When the (010) surface of ScAsTe [Pnma] (3.9 Å film) is calculated with MS1 (remark: doubtful: it includes the strain energy of another functional's geometry), the γ_surf is 0.7 J m-2.
When the (110) surface of Pt3Pd2 [I4/mmm] (3.9 Å film) is calculated with PET-OMat-S (machine-learned potential), the γ_surf is 1.8 J m-2.
When the (010) Sc5SeS5 surface [P-1, no. 2] (10.9 Å thin film) is calculated with WC (remark: doubtful: it includes the strain energy of another functional's geometry), the γ_surf is 1.6 J m-2.
When the (010) surface of TiBi2 [Fddd] (5.1 Å film) is calculated with PET-OMat-S (machine-learned potential), the γ_surf is 0.6 J m-2.
When the (11-20) Ti4C3O surface [R-3m, no. 166] (6.1 Å thin film) is calculated with GGA-PBEsol, the γ_surf is 3.4 J m-2.
When the (100) intermetallic Ba3Sn2 surface [P43212, no. 96] (9.8 Å thin film) is calculated with vdW-DF3-opt1 (remark: doubtful: it includes the strain energy of another functional's geometry), the γ_surf is 0.7 J m-2.
When the (100) surface of ZrSi2 [Cmcm] (7.3 Å film) is calculated with HSE12s (remark: doubtful: it includes the strain energy of another functional's geometry), the γ_surf is 2.1 J m-2.
When the (100) intermetallic CrRh surface [Cmmm, no. 65] (8.6 Å thin film) is calculated with HSE (remark: doubtful: it includes the strain energy of another functional's geometry), the γ_surf is 3.0 J m-2.
When the (010) surface of Sr2HfBiO6 [P21/c] (6.0 Å film) is calculated with GGA-PBEsol, the γ_surf is 1.0 J m-2.
When the (110) face of Ta2Co2AlSb (tantalum cobalt aluminum antimonide) [I-42d, no. 122] (10.2 Å thin film) is calculated with GGA-PBEsol, the γ_surf is 2.6 J m-2.
We ran r²SCAN on the (100) WSi2C3 surface [I-4m2, no. 119] (6.2 Å thin film) and found that its γ_surf is 1.9 J m-2.
We ran r2SCAN+SOC on the (11-20) ordered ZnSe0.6Te0.4 surface [R3m, no. 160] (6.2 Å thin film) (remark: doubtful: it includes the strain energy of another functional's geometry) and found that its γ_surf is 0.4 J m-2.
When the (101) intermetallic Co2CuAl3 surface [P4/mmm, no. 123] (5.4 Å thin film) is calculated with HSE (remark: doubtful: it includes the strain energy of another functional's geometry), the γ_surf is 1.7 J m-2.
We ran GGA-PBEsol on the (11-20) Ga2In2P3As surface [P3m1, no. 156] (10.1 Å thin film) and found that its γ_surf is 0.5 J m-2.
When the (110) intermetallic WMn2Ga surface [P4/mmm, no. 123] (8.4 Å thin film) is calculated with PET-OMat-S (machine-learned potential), the γ_surf is 2.2 J m-2.
When the (010) surface of orthorhombic CoSe2 [Pnnm] (8.6 Å film) is calculated with LDA (remark: doubtful: it includes the strain energy of another functional's geometry), the γ_surf is 0.8 J m-2.
When the (010) face of CuCdAlS3 (copper cadmium aluminum sulfide) [Cm, no. 8] (5.7 Å thin film) is calculated with vdW-DF2 (remark: doubtful: it includes the strain energy of another functional's geometry), the γ_surf is 0.6 J m-2.
When the (100) surface of TaCo3 [I4/mmm] (3.6 Å film) is calculated with EAM (force field), the γ_surf is 2.3 J m-2.
When the (101) AlNaPo2 surface [I4/mcm, no. 140] (10.7 Å thin film) is calculated with HSE (remark: doubtful: it includes the strain energy of another functional's geometry), the γ_surf is 0.4 J m-2.
We ran GGA-PBEsol on the (100) intermetallic Pd4AuSn surface [C2/m, no. 12] (16.7 Å thin film) and found that its γ_surf is 1.7 J m-2.
We ran HSE on the (010) intermetallic Ru2Co3Ni2 surface [Cm, no. 8] (7.1 Å thin film) (remark: doubtful: it includes the strain energy of another functional's geometry) and found that its γ_surf is 1.9 J m-2.
When the (010) surface of SrFe2ZrO6 [Pmn21] (11.0 Å film) is calculated with GGA-PBEsol (remark: not the ground state), the γ_surf is 0.9 J m-2.
We ran HISS on the (010) surface of Ti2V3Si4 [P21/c] (12.8 Å film) (remark: doubtful: it includes the strain energy of another functional's geometry) and found that its γ_surf is 2.8 J m-2.
When the (10-10) Y3PSe2 surface [P-3m1, no. 164] (13.8 Å thin film) is calculated with rev-vdW-DF2 (remark: doubtful: it includes the strain energy of another functional's geometry), the γ_surf is 1.3 J m-2.
We ran PET-OMat-S (machine-learned potential) on the (101) intermetallic V5Pt4Ni surface [P4/mmm, no. 123] (10.5 Å thin film) and found that its γ_surf is 2.5 J m-2.
We ran HSE on the (10-10) surface of Mg2Co3Ga [P63/mmc] (4.2 Å film) (remark: doubtful: it includes the strain energy of another functional's geometry) and found that its γ_surf is 1.5 J m-2.
When the (101) intermetallic Y5PtZn4 surface [P4/mmm, no. 123] (13.8 Å thin film) is calculated with HSEsol (remark: doubtful: it includes the strain energy of another functional's geometry), the γ_surf is 1.4 J m-2.
We ran HISS on the (11-20) ordered Hg0.75Zn0.25Te surface [R3m, no. 160] (6.8 Å thin film) (remark: doubtful: it includes the strain energy of another functional's geometry) and found that its γ_surf is 0.2 J m-2.
When the (100) face of ScNb2B4 (scandium niobium boride) [Immm, no. 71] (7.8 Å thin film) is calculated with N12 (remark: doubtful: it includes the strain energy of another functional's geometry), the γ_surf is 3.8 J m-2.
When the (110) CdSbO2Cl surface [P21/m, no. 11] (6.6 Å thin film) is calculated with CHGNet 0.3.0 (machine-learned potential), the γ_surf is 0.2 J m-2.
When the (110) surface of TaPd2Cu [P4/mmm] (8.0 Å film) is calculated with rev-vdW-DF2 (remark: doubtful: it includes the strain energy of another functional's geometry), the γ_surf is 2.2 J m-2.
When the (110) Ni3Te2Se4 surface [C2/m, no. 12] (3.6 Å thin film) is calculated with SOGGA (remark: doubtful: it includes the strain energy of another functional's geometry), the γ_surf is 0.7 J m-2.